Calculated properties

1. Pt3MnO8, V_Pt^{0} in a sheet, calculated in a cell of 36 atoms: r²SCAN+rVV10 (remark: not the ground state) valence band maximum below the vacuum level 7.64 eV
2. Sb6S2Te7 (space group C2/m), (110) surface, 8.2 Å film: GAM valence band maximum below the vacuum level 4.78 eV
3. monoclinic Mo2WS6 (space group Cm), 2D slab, 4 layers thick: mBEEF (remark: doubtful) valence band maximum below the vacuum level 5.78 eV
4. Ba2Se3 (space group P-1), (010) surface, 14.7 Å film: optB88-vdW valence band maximum below the vacuum level 3.74 eV
5. trigonal RhCsSe2(11-20) surface (space group P-3m1), thickness t = 9.7 Å: vdW-DF2 valence band maximum below the vacuum level 3.45 eV
6. monoclinic InSc2N3(010) surface (space group C2/c), thickness t = 14.4 Å: r²SCAN+rVV10 valence band maximum below the vacuum level 4.36 eV
7. trigonal AlLiRb2F6(11-20) surface (space group P-3m1), thickness t = 5.9 Å: HLE16 valence band maximum below the vacuum level 8.96 eV
8. KTlSe3 (space group Cmc21), (110) surface, 12.0 Å film: TASK valence band maximum below the vacuum level 4.66 eV
9. rhombohedral KBrF6(11-20) surface (space group R-3m), thickness t = 11.5 Å: r2SCAN valence band maximum below the vacuum level 8.53 eV
10. Ga2Al3As3Sb2 (space group Imm2), (010) surface, 8.3 Å film: PBEsol valence band maximum below the vacuum level 4.79 eV
11. Al2AsSb (space group P3m1), (11-20) surface, 10.4 Å film: vdW-DF3-opt1 valence band maximum below the vacuum level 5.17 eV
12. monoclinic HfH2Se2(110) surface (space group C2/m), thickness t = 13.2 Å: mBEEF valence band maximum below the vacuum level 6.80 eV
13. Sc2TiO5 (space group Cmcm), (001) surface, 10.0 Å film: HSE03 valence band maximum below the vacuum level 8.25 eV
14. monoclinic NbAlSc2O7(010) surface (space group Cm), thickness t = 8.9 Å: vdW-DF3-opt1 valence band maximum below the vacuum level 6.62 eV
15. monoclinic ZnCdMgTe3(010) surface (space group Cm), thickness t = 4.5 Å: HSE06 valence band maximum below the vacuum level 6.09 eV
16. tetragonal Al2BaS4(100) surface (space group P4/nbm), thickness t = 15.3 Å: HISS+SOC valence band maximum below the vacuum level 7.34 eV
17. MgBiO3 (space group R-3), (11-20) surface, 5.6 Å film: PBEsol valence band maximum below the vacuum level 6.32 eV
18. monoclinic AlCsTe2(001) surface (space group C2/c), thickness t = 11.9 Å: sX-LDA valence band maximum below the vacuum level 5.36 eV
19. TaMg2N3, (100) slab, approximately 10 Å in thickness, {11-20}-oriented in the parent hexagonal frame, zinc in place of the outermost magnesium: HISS valence band maximum below the vacuum level 7.01 eV
20. CdCsAs, (100) slab, thickness ≈ 9 Å, indices referred to the ordered cell, P substituted for the outermost As: LDA valence band maximum below the vacuum level 2.68 eV
21. Cs4KH5, (11-20) film, about 9 Å thick (on the ordered crystal's own axes), with Li for the outermost Cs: r2SCAN valence band maximum below the vacuum level 4.14 eV
22. AcScTeO6 (space group P312), (11-20) surface, 5.4 Å film: r2SCAN valence band maximum below the vacuum level 6.83 eV
23. trigonal Sr2Ag2PBi(11-20) surface (space group P3m1), thickness t = 4.6 Å: N12 valence band maximum below the vacuum level 2.97 eV
24. monoclinic ordered Sn0.5Ge0.5Te(010) surface (space group Cm), thickness t = 6.4 Å: HISS valence band maximum below the vacuum level 4.87 eV